Formula	Space group	Case	Method	Remark	Result
monoclinic ZrMo2O8 (zirconium molybdate)	C2, no. 5	-	DFT-HSE06	-	calculated least direct gap 3.80 eV
trigonal Nb3Ru2Ba6TlO18	P-3m1, no. 164	-	r2SCAN+rVV10	the magnetic order is undecided	largest atomic moment 1.12 μB; magnetisation 0.10 T; lead of parallel spins over the best other order 0.0 meV per magnetic atom
orthorhombic CsGaCl4 (cesium tetrachlorogallate)	Pnma, no. 62	-	TASK	-	calculated excess of the least direct gap over the band gap in TASK 0.00 eV
Rb4Lu3BiO8	P63/mmc	(10-11) surface	r2SCAN+rVV10	a learned potential puts a cut that couldn't be used 0.07 J/m² lower	semilocal ionisation energy 3.73 eV; semilocal electron affinity 0.72 eV
monoclinic SnHfS3	P2_1/m, no. 11	-	HSE06+D3	-	net magnetic moment 0.0 μB per atom
VO2Cl	Ima2	-	r2SCAN+rVV10	-	calculated band gap 1.8 eV
orthorhombic Ti2AsH	Cmcm, no. 63	-	DFT-r2SCAN	-	density 5.57 g/cm³; energy above competing phases 3 meV/atom; states at Fermi level 0.31 per eV per atom
orthorhombic AlZnPS	Pmn2_1, no. 31	-	DFT-r2SCAN	-	volume 20 Å³ per atom